DFT results

Q: What does HSE06 give for YC (space group C2/m)?
A: The D(E) averaged from about 0.4 eV below to about 0.4 eV above EF is 0.443 states/eV per atom.

Q: What does r2SCAN give for monoclinic Y₄CuSeS₂ (space group P2/m, no. 10)?
A: The D(E) averaged from about 0.4 eV below to about 0.4 eV above EF is 0.502 states/eV per atom.

Q: What does r2SCAN give for orthorhombic ordered YP₀.₇₅Sb₀.₂₅ (space group Cmmm, no. 65)?
A: The D(E) averaged from about 0.4 eV below to about 0.4 eV above EF is 0.105 states/eV per atom.

Task: estimate the PBEsol result for As substituting for Sb in Sc3Sb2Te (space group C2/m) (1 in 10).
Answer: D(E) averaged from about 0.4 eV below to about 0.4 eV above EF 0.396 states/eV per atom

Task: estimate the v2-sregTM result for In_Ge in tetragonal CaCo₂SiGe (space group I4mm, no. 107) (11.1% In doping).
Answer: D(E) averaged from about 0.4 eV below to about 0.4 eV above EF 0.488 states/eV per atom

Task: estimate the LDA result for neutral V_Bi in orthorhombic In₅Bi₂Te (space group Fmm2, no. 42) (calculated in a cell of 32 atoms).
Answer: D(E) averaged from about 0.4 eV below to about 0.4 eV above EF 0.440 states/eV per atom

Task: estimate the r2SCAN result for neutral V_Pd (site 2 of 7) in orthorhombic PtPd₁₄Bi (space group Amm2, no. 38) (calculated in a cell of 32 atoms).
Answer: D(E) averaged from about 0.4 eV below to about 0.4 eV above EF 1.393 states/eV per atom

Q: What does r2SCAN give for a neutral Mg-on-Sc antisite in Mg2Sc3MnS8 (space group R-3m) (28-atom cell)?
A: The D(E) averaged from about 0.4 eV below to about 0.4 eV above EF is 0.125 states/eV per atom, the spin polarization ratio near the Fermi energy is 94.76 %, the net μ_spin per cell is 7 μ_B and the largest local magnetic moment (spin contribution) is 3.648 μ_B.